Relaxed structures from a DFT study of SiCl3F adsorbed on Si/Ti-terminated Ti5Si3(0001)

They can include metastable forms and reference structures, such as a clean host or a free molecule. Learned potentials proposed many of the starting structures, and made any amorphous part.

A slab (Cl3FSi37Ti54, net moment 1.3 μB), relaxed in rev-vdW-DF2 with the first 48 atoms held:
95
Lattice="12.894 0 0 -6.447 11.1665 0 0 0 25" pbc="T T F"
Si 6.447 0.807 6
Si 2.525 1.458 6
Si 10.369 1.458 6
Ti 0 1.858 6
Ti 4.838 2.793 6
Ti 8.056 2.793 6
Si 0 4.529 6
Si 3.922 5.18 6
Si 8.972 5.18 6
Ti 6.447 5.58 6
Ti -1.609 6.515 6
Ti 1.609 6.515 6
Si 6.447 8.251 6
Si -2.525 8.902 6
Si 2.525 8.902 6
Ti 0 9.303 6
Ti -4.838 10.237 6
Ti 4.838 10.237 6
Ti 4.298 0 7.276
Ti 8.596 0 7.276
Ti -2.149 3.722 7.276
Ti 2.149 3.722 7.276
Ti -4.298 7.444 7.276
Ti 4.298 7.444 7.276
Ti 1.609 0.929 8.552
Ti 11.285 0.929 8.552
Ti 6.447 1.864 8.552
Si 3.922 2.264 8.552
Si 8.972 2.264 8.552
Si 0 2.915 8.552
Ti 4.838 4.651 8.552
Ti 8.056 4.651 8.552
Ti 0 5.586 8.552
Si -2.525 5.987 8.552
Si 2.525 5.987 8.552
Si 6.447 6.637 8.552
Ti -1.609 8.373 8.552
Ti 1.609 8.373 8.552
Ti 6.447 9.308 8.552
Si -3.922 9.709 8.552
Si 3.922 9.709 8.552
Si 0 10.36 8.552
Ti 4.298 0 9.829
Ti 8.596 0 9.829
Ti -2.149 3.722 9.829
Ti 2.149 3.722 9.829
Ti -4.298 7.444 9.829
Ti 4.298 7.444 9.829
Ti 0.008 1.809 11.042
Ti -1.575 6.533 11.027
Ti 0.002 9.264 11.028
Ti 4.885 10.255 11.042
Si 6.446 0.75 11.126
Si 2.553 1.472 11.078
Si 10.358 1.464 11.057
Ti 4.871 2.804 11.084
Ti 8.034 2.806 11.104
Si 3.892 5.197 11.109
Si 9.021 5.21 11.126
Ti 6.454 5.546 11.083
Ti 1.586 6.529 11.082
Si 6.449 8.22 11.078
Si -2.55 8.917 11.145
Ti -4.866 10.254 11.073
Si -0.001 4.488 11.17
Si 2.56 8.923 11.171
Ti 4.258 0.014 12.532
Ti 8.645 0.059 12.514
Ti 2.172 3.692 12.534
Ti 10.719 3.651 12.514
Ti 4.336 7.441 12.534
Ti 8.564 7.473 12.532
Ti 11.29 0.926 13.444
Ti 1.632 0.94 13.466
Ti 6.452 1.847 13.494
Ti 4.854 4.642 13.476
Ti 8.073 4.656 13.493
Si -2.53 5.981 13.495
Ti 6.449 9.284 13.466
Si 0.002 10.366 13.496
Si 0.006 2.859 13.586
Si 2.548 5.973 13.623
Ti -1.607 8.372 13.634
Si 3.976 9.733 13.586
Si 3.967 2.282 13.704
Ti 0.01 5.583 13.663
Si 6.455 6.59 13.704
Ti 1.619 8.367 13.668
Si -3.961 9.732 13.665
Si 8.931 2.288 13.755
Si 0.234 7.303 15.768
Cl -0.52 5.046 15.944
Cl 1.823 9.092 15.94
Cl -1.635 8.384 16.181
F 0.72 7.032 17.285

A slab (Cl3FSi37Ti54, net moment 2.9 μB), relaxed in rev-vdW-DF2 with the first 48 atoms held:
95
Lattice="12.894 0 0 -6.447 11.1665 0 0 0 25" pbc="T T F"
Si 6.447 0.807 6
Si 2.525 1.458 6
Si 10.369 1.458 6
Ti 0 1.858 6
Ti 4.838 2.793 6
Ti 8.056 2.793 6
Si 0 4.529 6
Si 3.922 5.18 6
Si 8.972 5.18 6
Ti 6.447 5.58 6
Ti -1.609 6.515 6
Ti 1.609 6.515 6
Si 6.447 8.251 6
Si -2.525 8.902 6
Si 2.525 8.902 6
Ti 0 9.303 6
Ti -4.838 10.237 6
Ti 4.838 10.237 6
Ti 4.298 0 7.276
Ti 8.596 0 7.276
Ti -2.149 3.722 7.276
Ti 2.149 3.722 7.276
Ti -4.298 7.444 7.276
Ti 4.298 7.444 7.276
Ti 1.609 0.929 8.552
Ti 11.285 0.929 8.552
Ti 6.447 1.864 8.552
Si 3.922 2.264 8.552
Si 8.972 2.264 8.552
Si 0 2.915 8.552
Ti 4.838 4.651 8.552
Ti 8.056 4.651 8.552
Ti 0 5.586 8.552
Si -2.525 5.987 8.552
Si 2.525 5.987 8.552
Si 6.447 6.637 8.552
Ti -1.609 8.373 8.552
Ti 1.609 8.373 8.552
Ti 6.447 9.308 8.552
Si -3.922 9.709 8.552
Si 3.922 9.709 8.552
Si 0 10.36 8.552
Ti 4.298 0 9.829
Ti 8.596 0 9.829
Ti -2.149 3.722 9.829
Ti 2.149 3.722 9.829
Ti -4.298 7.444 9.829
Ti 4.298 7.444 9.829
Ti 0.001 1.817 11.034
Ti 4.884 2.816 11.044
Ti 4.874 10.255 11.021
Si 6.448 0.781 11.076
Si 10.344 1.473 11.149
Ti 8.029 2.813 11.077
Si -0.002 4.472 11.126
Si 3.91 5.191 11.061
Si 9.002 5.197 11.084
Ti 6.455 5.54 11.062
Ti -1.576 6.528 11.082
Ti 1.586 6.53 11.099
Si 6.447 8.214 11.129
Si -2.554 8.921 11.111
Si 2.575 8.933 11.13
Ti 0.008 9.271 11.084
Ti -4.859 10.253 11.073
Si 2.561 1.48 11.18
Ti 4.344 0.004 12.535
Ti 8.554 0.037 12.53
Ti 10.707 3.733 12.536
Ti 2.198 3.78 12.514
Ti 4.288 7.383 12.52
Ti 8.605 7.422 12.536
Ti 6.45 1.844 13.468
Si 0.004 2.926 13.506
Ti 4.839 4.657 13.452
Ti 8.08 4.67 13.474
Ti 0.004 5.574 13.493
Ti -1.592 8.367 13.476
Ti 1.621 8.378 13.495
Ti 6.457 9.337 13.549
Si 3.903 9.705 13.479
Ti 11.294 0.928 13.642
Si 3.979 2.296 13.592
Si 6.452 6.599 13.631
Si -3.893 9.7 13.615
Ti 1.616 0.925 13.703
Si 8.936 2.29 13.677
Si -2.485 6.009 13.694
Si 2.486 6.013 13.741
Si 0.007 10.315 13.711
F 6.071 9.251 15.58
Si -6.136 10.872 15.727
Cl 1.835 1.685 15.944
Cl 11.343 0.78 16.204
Cl -5.381 10.346 17.595
